YGaAl<sub>2</sub>O<sub>6</sub> (R32, #155) by PBE => computed bandgap 2.71 eV
HfZrSnSe<sub>6</sub> (Cm, #8), isolated sheet, 1-layer slab by LDA => computed bandgap 0.35 eV